Simulation summary

rhombohedral Ga<sub>4</sub>BAs<sub>4</sub>Sb(11-20) [R3m], thickness t = 3.9 Å by HISS (remark: doubtful: it includes the strain energy of another functional's geometry) -> surface formation energy 0.4 J m⁻²
V3Cr5 [P4/mmm], (110) surface, 8.1 Å film by HISS (remark: doubtful: it includes the strain energy of another functional's geometry) -> surface formation energy 3.6 J m⁻²
cubic CsKSiH<sub>6</sub>(110) [F-43m], thickness t = 11.4 Å by DFT-LDA (remark: doubtful: it includes the strain energy of another functional's geometry) -> surface formation energy 0.2 J m⁻²
cubic nickel aluminum phosphide (NiAlP) [F-43m], (110)-oriented surface, thickness t = 7.7 Å by MACE-MPA-0 (machine-learned potential) -> surface formation energy 1.0 J m⁻²